First-principles data

[r2SCAN+rVV10] NH₂/NH-terminated amorphous Si₃N₄ (4.3 NH₂/nm², 4.3 NH/nm²), (cyclopentadienyl)tris(dimethylamido)hafnium adsorbed on a full inhibitor layer of octylphosphonic acid (bound by OctPO3H2 + NH2* → PC8H18O3* + NH3; 4.3 per nm²), 1.16 nm² cell (remark: not checked against measurements; one patch of a glass that a learned potential made; the slab has a lower form): adsorption energy for molecular (undissociated) adsorption, negative if favourable = -0.59 eV
[r2SCAN+rVV10] amorphous HfO₂ with 6.7 OH/nm², full inhibitor layer of butylsilane (bound by SiH3(nBu) + H* → SiC4H11* + H2), 1.19 nm² cell, 4.2 molecules per nm² (remark: one patch of a glass that a learned potential made; this layer may not form): diameter of the largest hole left once the weakest-bound molecule is removed = 1.7 Å, covered area fraction (van der Waals spheres) = 0.97, largest opening diameter = 1.0 Å, mean z_top of the molecules above the surface = 6.0 Å
[transition-state theory on rev-vdW-DF2//r2SCAN+rVV10] TiN (100), bare, reaction C12H28NSi* + H2 → SiMe2(nOct)(NMe2) + H* at a full inhibitor layer of (dimethylamino)dimethyl(octyl)silane (bound by SiMe2(nOct)(NMe2) → SiC12H28N* + ½ H2; 1.1 per nm²), 1.78 nm² cell, gas at 10 Pa (remark: r2SCAN+rVV10 missed its lab check on layers' densities and losses; crowded by its periodic images; the reference surface relaxed to a lower form): log10(r_net / s⁻¹) per site at 150 °C, competing reactions neglected = -8.0, log10(r_net / s⁻¹) per site at 250 °C, competing reactions neglected = -4.8, log10(r_net / s⁻¹) per site at 350 °C, competing reactions neglected = -3.5, log10(r_net / s⁻¹) per site at 450 °C, competing reactions neglected = -2.7
[transition-state theory on r2SCAN+rVV10] amorphous SiO2 with 4.1 OH per nm², reaction O-H* + Mn(iPr-amd)2 → O-Mn(iPr-amd)* + HiPr-amd (Mn(iPr-amd)2 = bis(N,N'-diisopropylacetamidinato)manganese), 1.45 nm² cell, gas at 10 Pa (remark: not checked against measurements; an upper limit; one patch of a glass that a learned potential made; the slab has a lower form): Ea for desorption of the gaseous product (Arrhenius, 250 °C) = 1.70 eV, log10(ν_des / s⁻¹) of the gaseous product at 250 °C = 19.8, log10 of the first-order rate constant for desorption of the gaseous product in s⁻¹ at 250 °C = 3.5
[transition-state theory on r2SCAN+rVV10] bare Ru(0001), tricarbonyl(trimethylenemethane)ruthenium adsorbed on a full inhibitor layer of 1,3-diisopropylimidazol-2-ylidene (bound by IiPr → C9H15N2* + ½ H2; 1.9 per nm²), less one molecule per cell,, 1.57 nm² cell (remark: not checked against measurements; with estimated vibrations): Ea(molecular desorption, 250 °C) in the Arrhenius rate law = 4.00 eV, log10 of the prefactor of molecular desorption in s⁻¹ at 250 °C = 18.2, log10 of the molecular desorption rate constant in s⁻¹ at 150 °C = -29.5, log10 of the molecular desorption rate constant in s⁻¹ at 250 °C = -20.3, log10 of the molecular desorption rate constant in s⁻¹ at 350 °C = -14.2
[transition-state theory on HSE06-D3(BJ)//r2SCAN+rVV10] O-Ru(C₅H₅)*-bearing amorphous Al₂O₃ (7.2 OH per nm²) from O-H* + Ru(C5H5)2 → O-Ru(C₅H₅)* + C5H6, reaction Ru(C5H5)* + H2 → RuH(C5H5)* + H* (with that H on an atom that held the fragment), 1.11 nm² cell, gas at 10 Pa (remark: not checked against measurements; a bond of the adsorbed molecule is much longer than in the gas; one patch of a glass that a learned potential made; the product can fall back, so it assumes a further step that takes 1 s; the slab has a lower form): log10(r_net / s⁻¹) per site at 150 °C, competing reactions neglected = -12.9, log10(r_net / s⁻¹) per site at 250 °C, competing reactions neglected = -12.5, log10(r_net / s⁻¹) per site at 350 °C, competing reactions neglected = -12.2, log10(r_net / s⁻¹) per site at 450 °C, competing reactions neglected = -12.0
[transition-state theory on r2SCAN+rVV10] Si0.5Ge0.5(100)-(2×1), with one H on each dimer atom, reaction Si-H* + MoO2Cl2 → Si-(MoO2Cl2·H)*, 1.22 nm² cell, gas at 10 Pa (remark: this method missed its lab check on sticking probabilities; one random arrangement of the alloy; the product can fall back, so it assumes a further step that takes 1 s; with estimated vibrations): log10(r_net / s⁻¹) per site at 150 °C, competing reactions neglected = -6.1, log10(r_net / s⁻¹) per site at 250 °C, competing reactions neglected = -7.6, log10(r_net / s⁻¹) per site at 350 °C, competing reactions neglected = -8.5, log10(r_net / s⁻¹) per site at 450 °C, competing reactions neglected = -9.2
[optB88-vdW//r2SCAN+rVV10] Si(110), with one H on each top Si atom, GeCl4 adsorbed, 1.25 nm² cell (remark: not checked against measurements): adsorption energy for molecular (undissociated) adsorption, negative if favourable = -0.44 eV
[rev-vdW-DF2//r2SCAN+rVV10] Cu(111) (clean surface), reaction C4H7O2* → C3H7* + CO2 at a full inhibitor layer of butanoic acid (bound by nPrCOOH → C4H7O2* + ½ H2; 6.1 per nm²), 1.48 nm² cell (remark: r2SCAN+rVV10 missed its lab check on layers' densities and losses; the gaseous product is hardly bound there): reaction energy with products adsorbed = 2.34 eV
[optB88-vdW//r2SCAN+rVV10] Co(0001) (clean surface), reaction [C4H7O]* + MoCl5 → Cl* + [C4H7O]MoCl4* at a full inhibitor layer of butanal (bound by butanal → C4H7O* + ½ H2; 6.1 per nm²), less one molecule per cell,, 1.47 nm² cell (remark: not checked against measurements; the reference layer relaxed to a lower form; the top may be a constrained point on the way into the layer): TS energy relative to separated reactants = -0.24 eV
[rev-vdW-DF2//r2SCAN+rVV10] wurtzite CoO(0001) with 5.7 bridging OH per nm² (a model of cobalt's native oxide), reaction C6H11O* + H* → C6H12O at a full inhibitor layer of 3-hexyne (bound by hexyne + H* → C6H11*; 2.8 per nm²), 1.40 nm² cell (remark: r2SCAN+rVV10 missed its lab check on layers' densities and losses; the saddle may be that of another motion; this method nearly closes the oxide's gap): ΔE‡ = 1.48 eV
[rev-vdW-DF2//r2SCAN+rVV10] amorphous MoO₃, OH coverage 4.1 nm⁻² (native MoOx model), MoCl5 adsorbed on a full inhibitor layer of pyridine (bound by pyridine → C5H4N* + H*; 2.0 per nm²), less one molecule per cell,, 1.46 nm² cell (remark: not checked against measurements; its electronic state is in doubt; one patch of a glass that a learned potential made): adsorption energy for molecular (undissociated) adsorption, negative if favourable = -1.69 eV